DFT results

C₂₂F₁₄ (space group No. 12), at 4 gigapascals
functional: r2SCAN+D3(BJ)
lowest optical phonon at the zone centre (negative if imaginary): 35.55 cm⁻¹

Ga₃In₅SSe₇ (space group No. 156), biaxial ε∥ = +0.8%, (0001) plane
functional: GW (G0W0 from PBEsol)
calculated smallest direct gap: 1.118 eV

C10H8Br2Cl2N2Pt (space group P-1), at 2 GPa
functional: DFT-LDA
calculated smallest direct gap: 1.703 eV

PbCd2ZnSe4 (space group P1), P1 order with 58% unlike pairs
functional: PET-OMat-S+D3(BJ) (machine-learned potential)
shear modulus (Hill average): 11.62 GPa
Young's modulus (Hill average): 31.29 GPa
highest zone-centre vibration of the computed cell: 224.9 cm⁻¹
Poisson's ratio (Hill average): 0.347
longitudinal speed of sound in a polycrystal: 2.820 km/s
transverse speed of sound in a polycrystal: 1.366 km/s

Ca₂InPt₂ (space group No. 71)
functional: DFT (PBEsol)
bulk modulus: 84 GPa

Ir₂NbRu (space group No. 123)
functional: optB88-vdW
lowest optical phonon at the zone centre (negative if imaginary): 119.6 cm⁻¹

Fe₄Ni₃Pt (space group No. 5), uniaxial strain ∥ [100]: +4.5%
functional: PET-OMat-S (machine-learned potential)
volume: 12.1 Å³/atom

Ca₄F₄STe (space group No. 65), uniaxial strain ∥ [010]: +2.4%
functional: AM05
median energy of the optical transitions: 5.548 eV

GaRu₈ (space group No. 139), constrained to the Cu₈Ga lattice
functional: DFT (PBEsol)
bulk modulus: 582 GPa

NiPd₂Rh₇ (space group No. 5), biaxial ε∥ = +0.8%, (001) plane
functional: DFT (PBEsol)
longest distance from Ni to its first shell of neighbours: 2.683 Å
strain normal to the (001) plane: -0.509 %

zinc blende IrN
functional: DFT (PBEsol)
reflectance at 589 nm: 68.32 %

Ge₂Pb₃Sn (space group No. 119)
functional: SevenNet-0 (machine-learned potential)
remark: without LO-TO splitting
highest zone-center phonon frequency: 180 cm-1

AgMg₄PdPt₂ (space group No. 166)
functional: DFT (PBEsol)
bulk modulus: 109 GPa

ordered Al₂S₀.₅Se₂.₅ (space group No. 12)
functional: HSE06 hybrid DFT
remark: doubtful: it includes the strain energy of another functional's geometry
formation energy: -0.86 eV/atom

15R-SZn
functional: vdW-DF-C09
mean electron effective mass: 0.16 m_e
experiment: SZn (hexagonal (C6v)): electron mass = 0.28 m_e (single crystal)

C₇H₆N₄Te₃ (space group No. 2)
functional: GW (G0W0 from PBEsol)
calculated smallest direct gap: 2.459 eV

O₆P₂PdSr (space group No. 146)
functional: r2SCAN meta-GGA
volume: 16.0 Å³/atom

C₁₂H₄Cl₄S₄ (space group No. 14)
functional: r2SCAN+D3(BJ)-ATM
remark: doubtful
hole mass (harmonic mean over directions): 5.564 m_e

Hf4PbSe8Te2 (space group P3m1)
functional: rev-vdW-DF2
volume: 26.6 Å³/atom

Br₇GaSe (space group No. 7)
functional: r2SCAN+D3(BJ)
mean electron effective mass: 1.68 m_e

Ti2HfMoC4 (space group C2/m), on the lattice of Ti2VMoC4
functional: r2SCAN meta-GGA
bulk modulus: 387 GPa

Al₃O₇Sb (space group No. 160)
functional: r2SCAN meta-GGA
bulk modulus: 143 GPa

Pb3MgSnSe5 (space group R-3m), R-3m order with 0% unlike pairs
functional: r2SCAN meta-GGA
density: 7.074 g/cm³
mean distance to the nearest neighbour: 2.989 Å
lattice constant a: 4.234 Å
lattice constant c: 105.2 Å

Ba₄CoGa₈Ni₃ (space group No. 8)
functional: r2SCAN meta-GGA
volume: 21.9 Å³/atom

beta-CrO₄P (space group No. 63), ferromagnetic (010) sheets with alternating magnetization
functional: WC
largest spin moment on one atom: 2.334 μB
experiment: CrO4P (β, CrVO4 type, Cmcm): ordered moment = 2.5 μB (for Cr, neutron diffraction)

Au₃Ge (space group No. 140), at 9 gigapascals
functional: HSE06 hybrid DFT
density of states within about 0.4 eV of the Fermi level: 0.306 states/eV per atom

CdPb₂S₄Sn (space group No. 166)
functional: r2SCAN meta-GGA
hole mass (harmonic mean over directions): 0.327 m_e
shear modulus (Hill average): 26.69 GPa
Young's modulus (Hill average): 70.21 GPa
elastic constant C11: 94.52 GPa
elastic constant C12: 47.76 GPa

LaCoZn3 (space group Pm-3m)
functional: r2SCAN meta-GGA
calculated band gap: 0.00 eV

Co₃NbRuTa (space group No. 160), +2.4% biaxial strain in (112̄0), no Poisson relaxation
functional: MACE-MPA-0 (machine-learned potential)
energy relative to the unstrained cell: 24.16 meV/atom
mean in-plane stress, positive in tension: 11.08 GPa

HfLaO₆P (space group No. 149), constrained to the LaHfSbO₆ lattice
functional: DFT (PBEsol)
elastic constant C13: 27.91 GPa
elastic constant C33: 121.1 GPa
elastic constant C44: 28.02 GPa
Poisson's ratio (Hill average): 0.284
longitudinal speed of sound in a polycrystal: 4.929 km/s
transverse speed of sound in a polycrystal: 2.707 km/s

Ca₆In₂O (space group No. 225), biaxial ε∥ = -1%, (110) plane
functional: r2SCAN meta-GGA
volume: 27.0 Å³/atom

BiSc₄Se₃ (space group No. 47), uniaxial strain ∥ [010]: -1.2%
functional: PBEsol+SOC
density of states within about 0.2 eV of the Fermi level: 0.579 states/eV per atom